Computed values

When a S–Sc defect pair (S_N–Sc_Al) in AlN (charge 0, spin 1/2, about Cs symmetry, nucleus: Sc with 4 N at 2.05 to 2.46 Å and 1 S at 2.39 Å, part of the defect and with the most spin) is calculated with r2SCAN on HSE06 geometries (remark: transition-metal guests' couplings missed their lab check; the orbital term is left out, and may be large), the Fermi contact hyperfine coupling of ⁴⁵Sc is -35.6 MHz and the axial anisotropic part b of the scandium-45 hyperfine tensor (A∥ = a + 2b) is -22.7 MHz.